{"formula": "Na2PdS2", "sg": "Cmc21, No. 36", "xc": "r2SCANh", "net spin moment [μ_B/atom]": 0.0}
{"formula": "ScSi3Zr2", "sg": "P21/m, No. 11", "xc": "DFT (PBE)", "net spin moment [μ_B/atom]": 0.0}